Formula; Space group; System; Functional; Remark; Result
Si (Fd-3m) with Zn on 3.12% of the Si sites (1.5×10²¹ cm⁻³); -; periodic array of neutral dopants, at the undoped r2SCAN lattice, no spin-orbit coupling; TASK on r²SCAN geometries; not checked against measurements; number of mobile holes per impurity atom 2
ligand exchange [TaO(OH)3(H2O)2] + C7H6O3 → [Ta(C7H4O3)(OH)3(H2O)] + 2 H2O in water; -; ligand, in any protonation state: salicylate; ωB97M-V/SMD//B3LYP-D4 with 12 explicit outer waters; not checked against measurements, and ωB97M-V/SMD's mean absolute error on binding constants is 2.5 log units; "decadic logarithm of Keq at 25 °C 7.1; standard free energy of reaction (ΔG°_r, 25 °C) -40.4 kJ/mol"
clean Ni(111); -; ordered monolayer of the thiol C11H24OS (R-SH → RS* + ½ H2, R = 11-hydroxyundecyl), surface density 5.5 molecules per nm², 2 in each cell; r²SCAN+rVV10 on rev-vdW-DF2 geometries; "not checked against measurements; uncertain by about 0.2 μB"; adsorption-induced change in the spin magnetic moment of the ferromagnetic slab -0.3 μB per molecule
Mg_4/GaN(10-10) (clean surface); -; putative global minimum, unreacted with the surface; HSE06+D3(BJ)//r²SCAN+rVV10; the same calculation in r2SCAN+rVV10 missed its lab check; "Eb/n relative to isolated gas-phase atoms (positive = bound) 1.84 eV; energy cost of dividing into two surface-bound clusters with 2 and 2 atoms 0.48 eV"
amorphous 2:1:2 indium-gallium-zinc oxide; -; "O atom (bonded to 1 In, 1 Ga and 1 Zn; 2.68 Å from the defect) at interstitial H (charge +1; as a hydroxyl; nearest metals Zn at 2.5 Å, Ga at 2.5 Å, Zn at 2.5 Å, In at 2.7 Å and In at 2.7 Å)"; LAK on r²SCAN geometries; "such values missed their lab check; a learned potential made the glass; includes a lasting rearrangement of the glass"; NQCC C_Q for ¹⁷O 3.93 MHz
β-Si3N4(0001) with 6.0 Si-H and 6.0 NH per nm²; -; etch step (*N)2(*NH)SiH + HF(g) + HF(g) → (*N)(*NH)SiHF + *NH + HF(g) (HF breaking the Si-N back bond (to *N), with a second HF as the proton's relay), 1.50 nm² cell; transition-state theory on RPBE//r²SCAN+rVV10; "r2SCAN+rVV10 missed its lab check on barriers; the products lie above the transition state"; "log10 of the forward rate constant (s⁻¹) at 25 °C, starting from the adsorbed reactant -4.9; log10 of the forward rate constant (s⁻¹) at 250 °C, starting from the adsorbed reactant 2.4; log10 of the forward rate constant (s⁻¹) at 600 °C, starting from the adsorbed reactant 6.3"
2H-AlN; -; Ge–vacancy complex (Ge_Al–Vac_N), charge -1, spin 1/2, about Cs symmetry, nucleus: Ge with 3 N at 1.98 to 2.01 Å, part of the defect, 2.86 Å from the atom with the most spin; DD-PBE0 on HSE06 geometries; "this charge is never the stable one; the isotropic part lacks core polarization"; "a_iso(⁷³Ge) 30.2 MHz; ⁷³Ge dipolar hyperfine constant T (A∥ = a_iso + 2T) -2.79 MHz"
aqueous cleavage of the Si-O bond of Si(CH2NH2)(OH)2-OSiH3 (a cluster model of a low-k film or a silane's monolayer) by water; -; associative mechanism, in pure water, 3 extra water molecules treated explicitly; ωB97M-V/C-PCM//B3LYP-D4; "this method missed its lab check; the change with temperature is unreliable"; "log10 of the pseudo-first-order Eyring rate constant per bond in s⁻¹ at 80 °C in pure water 3.7; log10 of the pseudo-first-order Eyring rate constant per bond in s⁻¹ at 160 °C in pure water 3.7"
Nb-N bond-breaking reaction in wet etching of an oxidized niobium nitride surface (modeled as the cluster NbO(OH)2-NHNbO(OH)2) by aqueous HF; -; with 3 extra explicit water molecules and 1 M etchant, route where the new group first attaches to the metal; LC-ωPBE-D3(BJ)/SMD//B3LYP-D4; "this method missed its lab check; the metal has fewer neighbors than in many solids, so may react far more easily than its film; the metal may hold too few waters; ωB97M-V's barriers on metals are below measured ones; forms with a further bridge, which can be much lower, were left out"; "largest free energy barrier at 25 °C measured from the reactants or any preceding minimum 30.8 kJ/mol; log10 of the reaction rate per bond in 1/s from the Eyring equation at 25 °C with 1 M etchant 7.4"
carbon-doped c-BN (F-43m) (C on 1.56% of B sites, 1.3×10²¹ C atoms per cm³); -; periodic doping, neutral charge state, lattice vectors held at pristine r2SCAN values, 3m symmetry at the dopant, SOC off; TASK on r²SCAN geometries; not checked against measurements; "VBM energy of the doped crystal relative to the pristine VBM, after alignment at the host cores 0.051 eV; remaining spectral weight at the top of the valence band 86 %; projection of the VBM state onto C 0.5 %; VBM spin splitting (minority − majority) 0.041 eV; shift of the conduction band minimum on doping, referenced to the host atomic cores -0.003 eV; CBM spectral weight 92 %"
HfO2(001) (monoclinic, hydroxylated, bridging OH at 7.6 nm⁻²); -; "C atom (in C7H12HfNO; bonded to 3 H and N; one of 2 alike) of the adsorbed product of the step O-Hf(C5H5)(NMe2)2* + H2O → O-Hf(C5H5)(NMe2)(OH)* + HNMe2 (earlier: HfCp(NMe2)3 binds at O-H and loses NMe2 as HNMe2), surface concentration Γ = 0.95 nm⁻²"; HSE06 ΔSCF on r²SCAN+rVV10 geometries; "not checked against measurements; the product may have lower forms"; C 1s core-level shift (CLS) from the C site with 3 H and one N as bonded neighbors in gas-phase Hf(C5H5)(NMe2)3 -0.33 eV
Ge(100)-(2×1) with each dimer carrying OH on one atom and H on the other, OH always on the same side of the row; -; "reaction O-H* + Si2Cl6 → O-Si(SiCl3)Cl2* + HCl (first ligand exchange; SiCl3 = trichlorosilyl), 1.28 nm² slab cell"; transition-state theory on HSE06-D3(BJ)//r²SCAN+rVV10; "r2SCAN+rVV10 missed its lab check on barriers; a barrierless path may exist; a lower path may exist"; "log10 of the number of barrier crossings per second per free site from the gas at 1 Torr, 200 °C 4.4; log10 of the number of barrier crossings per second per free site from the gas at 1 Torr, 300 °C 3.5; log10 of the number of barrier crossings per second per free site from the gas at 1 Torr, 400 °C 3.0; base-10 logarithm of the rate constant (s⁻¹) at 100 °C, with the adsorbed state as the initial state 7.7; base-10 logarithm of the rate constant (s⁻¹) at 200 °C, with the adsorbed state as the initial state 8.7; base-10 logarithm of the rate constant (s⁻¹) at 300 °C, with the adsorbed state as the initial state 9.3"
W replacing Si at the (114)[1-10] STGB in C11b MoSi2; -; solute coverage of one atom per 0.81 nm²; r²SCAN; not checked against measurements; energy of the solute at its most stable segregation site minus that on a substitutional site in bulk MoSi2 -2.86 eV
Ta2AlC; P63/mmc; Ag on C's site; RPBE on r²SCAN geometries; not checked against measurements; solution energy of Ag relative to bulk Ag and diamond 8.47 eV
the aqueous oxidation of the Si-Si bond of SiH(OH)2-SiH3 (a cluster model of silicon) by H2SO5; -; 3 further explicit waters, etchant at 1 mol/L, its parts already together, one-step oxidation; B3LYP-D4/C-PCM; this method missed its lab check; ΔG at 25 °C from the lower to the upper of the two points defining the ωB97M-V barrier 76.9 kJ/mol
monoclinic ZrO2; P2_1/c; Ga–vacancy complex (Ga_Zr–Vac_O), charge 0, spin 1/2, on the O site with 3 Zr at a mean 2.09 Å, about C1 symmetry, nucleus: Ga with 5 O at 1.91 to 2.10 Å, part of the defect, 4.29 Å from the atom with the most spin; PBEsol on HSE06 geometries; this charge is never the stable one; "⁶⁹Ga quadrupole coupling constant 26.5 MHz; local spin population from Voronoi analysis 0.118 electrons"
second intermediate in the aqueous cleavage of the Si-C bond of Si(OH)2F-CH2SiH3 (a cluster model of SiC or SiCO) by NH2O⁻; -; "3 further explicit waters, etchant at 1 mol/L, associative path; at this point: adduct"; B3LYP-D4/C-PCM; -; internuclear distance of the scissile Si–C bond to the leaving group 1.945 Å
clean Mo(110) surface after addition of 7.2 F/nm²; -; recoil ejection of F from the surface, PKA: outermost F with 3 F–Mo bonds to the surface, direction: outward normal, cell: 0.84 nm², temperature: 0 K; r²SCAN; -; "average F-Mo bond length to the surface before the kick 2.27 Å; atoms-in-molecules (AIM) charge on the kicked F before the impulse -0.72 e; avg. Bader charge (bonded Mo neighbors, pre-kick) 0.30 e"
C1 Si1; F-43m; Ni substituting for Si at the Si core of a 90° Shockley partial, Burgers vector 1/6⟨112⟩, line along ⟨110⟩, glide plane (111), core structure: glide set, with the double-period reconstruction, one defect per 12.3 Å of line; r²SCAN; -; "nearest-neighbour distance of Ni in the bulk, charge state -1 1.98 Å; Löwdin partial charge of Ni in the bulk for the -1 charge state 1.12 e; Hirshfeld magnetic moment of Ni in the bulk in charge state -1 1.56 μ_B"
polar Pca2₁ HfO2 containing Ca on 6.25% of cation sites together with compensating O-site vacancies on 3.12% of O sites; -; (001) film, biaxial strain ε = -2%, one Hf30Ca2O62 quasirandom cell, lowest-lying unconstrained +P to −P path found, 32 f.u.; HSE06 on r²SCAN+rVV10 geometries; "not checked against measurements; the path passes a structure below both polar states"; ferroelectric switching barrier 29.0 meV per formula unit
a-La2Si2O7; -; reaction Si-O + NH3 → Si-NH2 + H-O of one molecule with one Si-O bond, one scissile bond (1.62 Å, chosen for a low TS), attacked Si center bound to 4 O, leaving-group O to 1 Si and 2 La at 85° and 125° to the scissile bond; transition-state theory on r²SCAN+rVV10; "not checked against measurements; a learned potential made the glass; other bonds change too; the search is unsure in glasses with a metal; the highest of 3 saddles; a higher saddle may lie on the way; no tunnelling or back reaction"; "log10 of the rate in s⁻¹, normalized per bond, at the equilibrium gas loading for 1 bar and 400 °C 1.2; log10 of the rate in s⁻¹, normalized per bond, at the equilibrium gas loading for 1 bar and 900 °C 3.2"
Ir1 O2; P4_2/mnm; interstitial S diffusion, kick-out geometry at rest (S replaces O, which is ejected), at the highest saddle point of 3D diffusion, 1 nearest-neighbour O, O host atoms relaxed off their sites; r²SCAN; -; "lower S vibrational frequency ħω normal to the jump path in a rigid host lattice 83 meV; vibrational quantum of S for the higher of two modes orthogonal to the reaction coordinate (rigid host) 93 meV"
α-Al2O3; R-3c; F on O's site next to Ge on Al's site, charge +1, spin 1/2, about C1 symmetry, nucleus: Al with 6 O at 1.86 to 1.97 Å, 3.55 Å from the atom with the most spin; r²SCAN on HSE06 geometries; this charge is never the stable one; "²⁷Al CQ 1.96 MHz; local spin population from Voronoi analysis 0.003 electrons"
clean Ti(0001); -; "surface Ti atom (bonded to H and 9 Ti, and to S of the adsorbate; 0.1 Å below the adsorbate-free surface's top heavy atom) beside reacted EtSH (split into C2H5S (on Ti) and H (on Ti)), surface concentration Γ = 0.84 nm⁻²"; RPBE ΔSCF on r²SCAN+rVV10 geometries; "its lab check passed, but had no case like this; other products may be lower"; "Ti 2p3/2 binding energy (referenced to the Fermi level, calibrated to one measured line) 453.59 eV; EB(Ti 2p3/2) − EB(substrate Ti 2p3/2) -0.14 eV"